Computed values

DFT-r2SCAN gives the (110) surface of Ti4O5 in I4/m (ending in O over Ti) a work function of 2.68 eV. DFT-r2SCAN predicts that the (001) face of orthorhombic Sc7AsS5 in Cmcm (a half-occupied layer of Sc termination above S) has a work function of 3.06 eV. DFT-r2SCAN predicts that the (001) face of tetragonal MgPtNbO6 in P42nm (MgO2 termination above NbO2) has a work function of 6.23 eV. r²SCAN+rVV10 gives the (001) face of monoclinic La6P3SeS2 in C2/m (a half-occupied layer of P termination above La and S) a work function of 2.93 eV. DFT-r2SCAN gives the (10-11) face of rhombohedral Ca2Pd3In in R-3m (Pd termination above Ca) a work function of 3.18 eV. DFT-r2SCAN gives the (100) face of quadruple perovskite LaCu3Ru4O12 (2 O termination above 2 O and 4 Ru) a work function of 4.82 eV. DFT-r2SCAN gives the (112) face of orthorhombic WMn2B4 in Immm (B termination above MnB) a work function of 4.75 eV. DFT-r2SCAN predicts that the (001) face of tetragonal LaNiPtGa2 in P4/nmm (Ga termination above 2 Ni) has a work function of 4.58 eV.